DFT results

At the BEEF-vdW level, an Au(Cu) center in orthorhombic Ca1 Cu2 O3 (Pmmn) (substitution level 1/16) (remark: doubtful: it includes the strain energy of another functional's geometry) shows a substitution energy of 1.24 eV.